Relaxed structures from a DFT study of Be on Al's site at the Al core of the 90° Shockley partial in AlAs (F-43m)

They can include metastable forms and reference structures, such as a clean host or a free molecule. Learned potentials proposed many of the starting structures, and made any amorphous part.

The defect in the dipole's cell (Al287As288Be, charge +2, net moment 1 μB), relaxed in r2SCAN:
576
Lattice="19.6482 -19.728 0.0167 22.0094 19.728 -0.0284 0 0 16.0645" pbc="T T T"
As 20.439 -16.855 0.015
Al 22.733 -16.02 0.021
As 15.682 -13.561 0.012
As 22.632 -13.56 0.011
Al 18.008 -12.736 0.012
As 10.99 -10.273 0.024
As 17.979 -10.271 0.005
Al 29.54 -6.214 0.017
Al 8.624 -6.126 0.019
As 8.547 -3.655 0.022
As 29.607 -3.747 0.012
Al 3.822 -2.867 0.017
Al 1.114 0.418 0.022
As 35.478 2.829 0.01
As 7.628 2.883 -0.006
Al 37.804 3.705 -0.012
As 30.65 6.114 0.037
As 16.73 6.167 -0.006
As 23.634 6.174 -0.007
Al 19.036 6.985 -0.009
Al 25.966 6.99 0.002
Al 32.989 6.965 0.005
As 12.159 9.423 -0.012
As 19.06 9.438 0.001
As 26.003 9.455 -0.001
Al 14.461 10.22 0.023
Al 21.364 10.276 -0.007
Al 28.332 10.28 0.013
As 21.326 12.737 -0.009
As 28.311 12.751 -0.003
Al 16.725 13.482 -0.006
Al 23.634 13.564 -0.01
As 23.522 16.024 -0.021
Al 18.891 16.828 -0.022
As 3.461 -0.418 0.088
Al 8.017 0.426 0.067
Al 30.634 3.631 0.096
As 14.434 12.664 0.07
Al 31.925 -3.02 0.227
As 32.481 -0.612 0.743
As 34.783 -0.62 1.749
Al 11.084 0.656 1.81
As 12.26 -3.604 1.883
Al 14.68 -2.804 1.942
As 28.848 -0.473 1.935
As 15.057 -0.355 1.876
Al 24.368 0.43 1.925
As 16.983 -16.846 2.016
Al 19.295 -16.015 2.023
As 19.175 -13.558 2.018
As 26.062 -13.519 1.997
Al 14.48 -12.768 2.021
Al 21.484 -12.736 2.018
As 14.477 -10.285 2.014
As 21.452 -10.277 2.009
As 28.335 -10.261 1.996
Al 16.814 -9.455 2.015
Al 30.653 -9.519 2.005
Al 9.827 -9.415 2.035
Al 23.756 -9.445 2.01
As 30.646 -7.087 2.01
As 16.859 -6.982 2.012
As 23.789 -6.989 2.002
As 9.841 -6.919 2.025
Al 19.198 -6.166 2.005
Al 26.097 -6.18 2.001
Al 12.191 -6.094 1.962
As 5.045 -3.668 2.031
As 19.333 -3.702 2.003
As 26.196 -3.718 1.992
Al 35.155 -3.051 2.016
Al 21.673 -2.863 1.993
Al 28.504 -2.932 2.01
As 22.015 -0.413 1.971
Al 17.429 0.412 1.972
Al 39.334 0.431 1.975
As 4.231 2.871 2.009
As 17.738 2.863 1.983
As 24.688 2.878 1.983
As 10.936 3.037 1.968
Al 34.2 3.582 2.02
Al 20.054 3.702 1.988
Al 27.057 3.681 1.997
Al 6.481 3.767 1.978
Al 13.278 3.752 1.966
As 27.138 6.149 2.005
As 34.15 6.078 2.003
As 13.291 6.19 1.988
As 20.169 6.159 1.999
Al 8.7 7.035 1.961
Al 15.598 6.98 2.002
Al 22.483 6.998 2
Al 29.485 6.956 2.049
As 15.61 9.421 2.025
As 29.513 9.443 2.022
As 22.521 9.46 2.003
Al 17.908 10.247 2.008
Al 24.84 10.288 2.005
As 17.871 12.701 2.012
As 24.817 12.755 2.001
Al 20.161 13.545 2
Al 27.138 13.591 2.006
As 20.046 16.004 1.987
Al 22.333 16.848 1.986
As 22.01 19.304 1.996
Al 32.937 -6.308 2.119
Al 7.368 -2.799 2.061
Al 4.666 0.431 2.065
As 7.073 -0.339 2.191
As 31.765 2.781 2.152
As 32.895 -3.873 2.263
Al 31.079 0.411 2.473
As 11.819 -0.447 3.832
Al 11.166 -2.845 3.947
As 38.126 -0.426 3.922
Al 27.7 0.416 3.892
Al 35.745 0.415 3.887
As 20.45 -16.854 4.03
Al 22.746 -16.022 4.038
As 15.679 -13.569 4.024
As 22.631 -13.568 4.027
Al 18.006 -12.742 4.024
Al 24.923 -12.735 4.022
As 10.992 -10.282 4.036
As 17.981 -10.279 4.019
As 24.884 -10.286 4.016
Al 20.303 -9.458 4.017
Al 27.184 -9.484 4.008
Al 13.319 -9.418 4.016
As 20.345 -6.996 4.01
As 27.185 -7.047 4.01
As 13.342 -6.924 3.997
Al 29.502 -6.338 4.018
Al 22.661 -6.163 4.008
Al 15.695 -6.121 4.006
Al 8.68 -6.04 4.038
As 29.494 -3.919 4.002
As 36.29 -3.775 4.046
As 22.787 -3.704 4
As 15.79 -3.64 3.994
As 8.702 -3.517 4.047
Al 3.805 -2.873 4.031
Al 18.181 -2.863 4.001
Al 25.105 -2.877 3.997
As 3.487 -0.416 4.039
As 18.51 -0.413 4.008
As 25.395 -0.421 3.966
Al 1.149 0.423 4.01
Al 14.11 0.448 3.968
Al 20.88 0.423 3.987
As 28.21 2.839 4.027
As 14.333 2.89 3.985
As 21.188 2.873 3.994
As 35.456 2.856 4.008
As 7.55 3.02 4.019
Al 16.641 3.704 3.993
Al 23.526 3.709 3.991
Al 37.799 3.697 3.989
Al 9.817 3.857 4.015
As 16.722 6.155 4.011
As 23.641 6.172 4.003
As 9.847 6.279 3.973
Al 12.16 7.016 3.993
Al 19.029 6.978 4.006
Al 25.973 6.997 4.009
Al 32.991 6.953 4.019
As 12.155 9.449 4.007
As 19.057 9.432 4.012
As 26.019 9.47 4.01
Al 14.469 10.209 4.04
Al 21.36 10.271 4.011
Al 28.351 10.309 4.022
As 21.322 12.731 4.007
As 28.358 12.798 4.011
Al 16.727 13.496 4.028
Al 23.629 13.559 4.006
As 23.511 16.019 3.996
Al 18.888 16.848 3.986
Al 30.621 3.624 4.148
As 30.646 6.106 4.081
As 14.452 12.642 4.086
Al 31.705 -3.045 4.265
Al 8.039 0.629 4.305
As 31.188 -0.626 4.799
Al 10.357 0.649 5.446
As 28.875 -0.62 5.772
As 34.813 -0.483 5.926
Al 39.313 0.42 5.94
As 16.963 -16.855 6.027
Al 19.283 -16.026 6.035
As 19.167 -13.567 6.035
As 26.061 -13.515 6.047
Al 14.515 -12.73 6.033
Al 21.478 -12.744 6.035
As 14.494 -10.258 6.021
As 21.444 -10.286 6.027
As 28.336 -10.255 6.021
Al 23.749 -9.457 6.022
Al 30.651 -9.501 6.036
Al 9.828 -9.42 6.045
Al 16.825 -9.44 6.021
As 30.645 -7.064 6.046
As 16.865 -6.971 6.006
As 23.775 -7.004 6.019
As 9.841 -6.924 6.043
Al 19.203 -6.164 6.013
Al 26.084 -6.21 6.02
Al 12.19 -6.096 6.026
As 26.158 -3.759 6.014
As 5.016 -3.703 6.032
As 19.335 -3.703 6
As 12.251 -3.601 6.032
Al 28.469 -3.041 5.999
Al 21.675 -2.865 6.005
Al 35.131 -2.947 6.035
Al 7.326 -2.827 6.044
Al 14.663 -2.833 6.039
As 22.003 -0.414 5.993
Al 17.396 0.42 6.035
Al 24.335 0.441 5.985
As 4.219 2.875 6.041
As 17.737 2.864 6.008
As 24.668 2.887 6.007
As 10.97 2.973 5.955
Al 20.061 3.699 6.005
Al 27.026 3.703 6.011
Al 13.247 3.771 5.972
As 13.29 6.204 5.998
As 20.168 6.157 6.013
As 27.128 6.166 6.024
As 34.198 6.157 6.026
Al 8.703 7.037 5.997
Al 15.6 6.984 6.02
Al 22.484 6.991 6.012
As 15.613 9.425 6.047
As 22.519 9.451 6.017
As 29.508 9.458 6.036
Al 17.914 10.241 6.022
Al 24.837 10.275 6.018
As 17.883 12.69 6.025
As 24.805 12.739 6.013
Al 20.166 13.553 6.014
Al 27.124 13.565 6.014
As 20.047 16.016 5.997
Al 22.337 16.856 6.002
As 22.023 19.315 5.981
Al 32.947 -6.299 6.105
As 14.996 -0.374 6.099
Al 4.51 0.42 6.093
Al 34.278 3.693 6.051
Al 6.476 3.77 6.052
Al 29.472 6.978 6.064
As 32.913 -3.86 6.193
As 6.804 -0.415 6.155
As 31.944 2.832 6.171
Al 32.598 0.453 6.486
As 10.344 -0.394 7.744
As 25.548 -0.415 7.934
Al 27.937 0.421 7.905
Al 35.97 0.396 7.887
As 20.437 -16.855 8.048
As 15.682 -13.561 8.045
As 22.632 -13.56 8.045
Al 18.007 -12.735 8.043
Al 24.915 -12.693 8.041
As 17.977 -10.269 8.035
As 24.897 -10.246 8.034
Al 20.301 -9.452 8.034
Al 13.325 -9.442 8.035
Al 27.204 -9.441 8.028
As 13.369 -6.965 8.015
As 20.341 -6.989 8.026
As 27.229 -6.991 8.031
Al 15.719 -6.161 8.023
Al 22.66 -6.16 8.026
Al 29.542 -6.216 8.049
As 36.284 -3.797 8.023
As 15.849 -3.697 8.012
As 22.791 -3.695 8.016
As 29.609 -3.749 8.045
Al 18.215 -2.88 8.015
Al 25.115 -2.862 8.014
Al 10.864 -2.822 7.959
As 18.566 -0.433 7.998
As 38.278 -0.435 7.98
Al 20.894 0.425 7.996
As 35.478 2.829 8.042
As 7.632 2.889 8.031
As 21.191 2.875 8.014
As 28.239 2.86 7.998
As 14.355 3.03 8.014
Al 23.525 3.716 8.016
Al 37.804 3.705 8.021
Al 9.867 3.803 7.963
Al 16.682 3.751 8.018
As 9.853 6.234 7.993
As 16.742 6.19 8.03
As 23.634 6.174 8.025
Al 12.158 7.004 8.01
Al 19.048 6.998 8.024
Al 25.965 6.989 8.034
Al 32.989 6.963 8.037
As 12.158 9.435 8.019
As 19.066 9.449 8.033
As 26.002 9.454 8.031
Al 21.368 10.281 8.026
Al 28.33 10.276 8.045
As 21.328 12.741 8.023
As 28.307 12.747 8.03
Al 16.727 13.484 8.027
Al 23.636 13.565 8.022
As 23.521 16.025 8.012
Al 18.892 16.829 8.01
Al 22.73 -16.02 8.057
As 10.99 -10.275 8.057
Al 8.619 -6.133 8.053
As 8.536 -3.664 8.057
Al 3.821 -2.867 8.051
As 3.459 -0.418 8.122
Al 1.114 0.418 8.055
Al 7.983 0.431 8.119
Al 30.634 3.631 8.128
As 30.65 6.113 8.07
Al 14.462 10.224 8.056
As 14.435 12.667 8.102
Al 14.077 0.634 8.166
Al 31.926 -3.02 8.259
As 32.481 -0.612 8.775
Al 11.532 0.651 9.592
As 34.784 -0.619 9.782
As 12.257 -3.598 9.911
As 16.983 -16.846 10.049
As 26.064 -13.521 10.032
As 14.477 -10.284 10.049
As 21.451 -10.276 10.042
As 28.336 -10.262 10.03
Al 16.813 -9.455 10.046
Al 30.653 -9.518 10.042
Al 23.756 -9.444 10.043
As 30.646 -7.087 10.045
As 16.858 -6.982 10.044
As 23.788 -6.987 10.034
Al 19.198 -6.169 10.036
Al 26.097 -6.178 10.035
Al 12.191 -6.091 9.994
As 19.335 -3.705 10.031
As 26.195 -3.717 10.024
Al 35.155 -3.05 10.048
Al 14.688 -2.852 10.002
Al 21.675 -2.863 10.022
Al 28.504 -2.933 10.042
As 28.846 -0.473 9.966
As 22.024 -0.413 9.993
Al 17.514 0.422 10.014
Al 24.375 0.431 9.952
Al 39.335 0.431 10.008
As 4.231 2.869 10.042
As 17.756 2.872 10.024
As 24.69 2.879 10.015
As 10.964 2.988 9.98
Al 20.071 3.708 10.025
Al 27.059 3.682 10.029
Al 6.483 3.764 10.015
Al 13.241 3.827 10.031
As 27.139 6.15 10.038
As 34.149 6.078 10.036
As 13.296 6.249 10.034
As 20.175 6.164 10.032
Al 8.703 7.033 9.995
Al 15.611 6.997 10.042
Al 22.488 7.001 10.033
As 22.523 9.462 10.036
Al 17.914 10.256 10.042
Al 24.842 10.289 10.038
As 17.873 12.708 10.045
As 24.817 12.755 10.033
Al 20.164 13.548 10.033
Al 27.137 13.59 10.04
As 20.047 16.007 10.02
Al 22.334 16.849 10.02
As 22.012 19.305 10.03
Al 19.294 -16.015 10.056
As 19.175 -13.557 10.05
Al 14.479 -12.768 10.054
Al 21.484 -12.735 10.051
Al 9.828 -9.414 10.068
As 9.842 -6.918 10.058
As 5.044 -3.671 10.065
Al 7.366 -2.799 10.099
As 15.191 -0.424 10.054
Al 4.662 0.428 10.103
Al 34.199 3.582 10.053
Al 29.485 6.957 10.081
As 15.616 9.436 10.059
As 29.514 9.444 10.054
Al 32.938 -6.307 10.153
As 7.059 -0.345 10.237
As 31.764 2.781 10.184
As 32.895 -3.872 10.296
Al 31.078 0.411 10.504
As 11.845 -0.411 11.802
Al 27.699 0.417 11.924
Al 35.745 0.415 11.919
As 24.884 -10.286 12.048
Al 20.302 -9.457 12.049
Al 27.184 -9.484 12.041
As 20.344 -6.995 12.042
As 27.185 -7.047 12.043
As 13.342 -6.919 12.032
Al 22.66 -6.161 12.04
Al 15.701 -6.131 12.048
As 29.493 -3.919 12.034
As 15.804 -3.657 12.049
As 22.787 -3.701 12.031
Al 18.193 -2.867 12.034
Al 25.105 -2.875 12.029
Al 11.191 -2.799 11.98
As 18.573 -0.422 12.043
As 25.394 -0.419 11.999
As 38.126 -0.425 11.955
Al 1.149 0.423 12.046
Al 20.92 0.424 12.022
As 14.337 2.885 11.999
As 21.198 2.876 12.031
As 35.455 2.857 12.041
As 7.564 3.008 12.046
Al 16.64 3.703 12.034
Al 23.533 3.712 12.026
Al 37.799 3.697 12.022
Al 9.838 3.83 12.015
As 16.726 6.155 12.045
As 23.645 6.175 12.037
As 9.853 6.259 11.997
Al 12.158 7.022 12.047
Al 19.032 6.979 12.04
Al 25.977 7 12.043
As 19.058 9.433 12.045
As 12.154 9.454 12.049
As 26.023 9.473 12.043
Al 21.361 10.272 12.044
As 21.323 12.731 12.04
As 28.363 12.803 12.043
Al 23.629 13.559 12.039
As 23.511 16.019 12.029
Al 18.888 16.849 12.018
As 20.45 -16.854 12.063
Al 22.747 -16.023 12.07
As 15.679 -13.569 12.057
As 22.631 -13.568 12.059
Al 18.005 -12.742 12.056
Al 24.923 -12.735 12.054
As 10.992 -10.28 12.069
As 17.981 -10.279 12.05
Al 13.318 -9.413 12.05
Al 29.502 -6.338 12.052
Al 8.687 -6.028 12.071
As 36.29 -3.774 12.079
As 8.719 -3.505 12.077
Al 3.806 -2.874 12.064
As 3.486 -0.417 12.079
Al 14.131 0.433 12.082
As 28.21 2.84 12.059
As 30.647 6.108 12.113
Al 32.991 6.954 12.052
Al 14.468 10.211 12.075
Al 28.354 10.313 12.055
As 14.452 12.644 12.119
Al 16.727 13.498 12.062
Al 30.621 3.625 12.18
Al 31.704 -3.045 12.298
Al 8.056 0.615 12.337
As 31.187 -0.626 12.831
Al 10.389 0.674 13.435
As 28.874 -0.619 13.805
As 16.869 -6.978 14.045
Al 19.205 -6.164 14.048
As 26.157 -3.758 14.046
As 19.339 -3.703 14.037
Al 28.467 -3.039 14.032
Al 21.678 -2.864 14.04
As 34.812 -0.483 13.958
As 22.014 -0.414 14.04
Al 17.433 0.409 14.048
Al 24.342 0.442 14.024
Al 39.311 0.419 13.973
As 17.738 2.862 14.045
As 24.671 2.889 14.042
As 10.981 2.987 13.98
Al 13.281 3.727 14.021
Al 20.057 3.699 14.039
Al 27.028 3.705 14.045
As 13.298 6.173 14.037
As 20.17 6.157 14.046
Al 8.706 7.027 14.019
Al 22.485 6.991 14.045
As 22.519 9.452 14.05
As 24.807 12.739 14.046
Al 20.165 13.552 14.046
Al 27.126 13.567 14.046
As 20.047 16.015 14.03
Al 22.336 16.856 14.035
As 22.021 19.315 14.015
As 16.963 -16.855 14.06
Al 19.283 -16.026 14.068
As 19.166 -13.567 14.067
As 26.063 -13.519 14.077
Al 14.514 -12.729 14.066
Al 21.477 -12.744 14.066
As 14.494 -10.257 14.054
As 21.443 -10.285 14.06
As 28.337 -10.263 14.051
Al 23.748 -9.456 14.053
Al 30.65 -9.499 14.074
Al 9.831 -9.413 14.077
Al 16.827 -9.443 14.056
As 30.644 -7.063 14.081
As 23.774 -7.002 14.051
As 9.848 -6.915 14.074
Al 32.946 -6.299 14.139
Al 26.083 -6.209 14.052
Al 12.194 -6.074 14.059
As 5.02 -3.703 14.063
As 12.265 -3.574 14.068
Al 35.131 -2.948 14.067
Al 7.334 -2.829 14.07
Al 14.688 -2.801 14.086
Al 4.52 0.419 14.129
As 4.224 2.874 14.07
Al 34.277 3.693 14.084
Al 6.484 3.765 14.073
As 27.13 6.168 14.057
As 34.198 6.157 14.058
Al 15.596 6.979 14.054
Al 29.474 6.981 14.097
As 15.612 9.421 14.079
As 29.511 9.462 14.069
Al 17.913 10.238 14.055
Al 24.838 10.276 14.051
As 17.882 12.687 14.057
As 32.912 -3.86 14.225
As 6.816 -0.419 14.189
As 15.061 -0.358 14.175
As 31.944 2.832 14.204
Al 32.597 0.453 14.518
As 10.44 -0.356 15.798
Al 27.937 0.421 15.94
Al 35.969 0.395 15.92
As 13.369 -6.961 16.044
Al 25.115 -2.862 16.048
Al 10.878 -2.811 16.005
As 18.564 -0.428 16.045
As 25.549 -0.415 15.974
As 38.276 -0.436 16.012
Al 20.889 0.424 16.039
As 14.341 2.855 16.035
As 21.189 2.874 16.048
As 28.239 2.86 16.031
Al 16.626 3.723 16.046
Al 23.522 3.716 16.049
Al 9.853 3.807 15.975
As 9.852 6.236 16.023
Al 12.165 6.989 16.037
Al 24.916 -12.694 16.068
As 24.897 -10.247 16.064
Al 20.301 -9.452 16.067
Al 13.325 -9.439 16.066
Al 27.204 -9.444 16.057
As 20.342 -6.988 16.061
As 27.229 -6.993 16.062
Al 15.72 -6.159 16.059
Al 22.661 -6.159 16.06
As 36.284 -3.799 16.055
As 15.856 -3.698 16.05
As 22.792 -3.695 16.052
Al 18.217 -2.873 16.05
Be 14.577 0.679 16.051
